Computed values

Q: What does r2SCAN give for the (001) SnCdGe2O6 surface [C2/c] (5.3 Å thick layer)?
A: The IP is 6.5 eV.

Task: estimate the PBEsol result for the (100) Cd5SSe4 surface [I-4m2] (4.3 Å thick layer).
Answer: IP 5.7 eV

Task: estimate the HSE12s result for the (001) surface of AuBiTe [P213] (3.4 Å film).
Answer: IP 5.1 eV

Task: estimate the TM result for the (100) AlZn2NO2 surface [Cmc21] (9.5 Å thick layer).
Answer: IP 5.6 eV